Computed values

MACE-MPA-0 (machine-learned potential) run on W8Al3C (P422) (remark: doubtful: the cell and its end members may not have kept one structure) finished: energy of mixing from W2Al and W2C in the I4/mcm structure = 72.64 meV/atom
rev-vdW-DF2 run on W4AlC (No. 97) (remark: doubtful: it includes the strain energy of another functional's geometry) finished: energy of mixing from W2Al and W2C in the I4/mcm structure = 179.0 meV/atom